First-principles data

r2SCAN+rVV10 run on trigonal HfS2 (0001)/cubic Mg2Ge (110) interface finished: ideal work of separation = 0.46 J/m2, d_min (film–substrate) = 2.61 angstrom, dipole potential step across the interface = 1.11 eV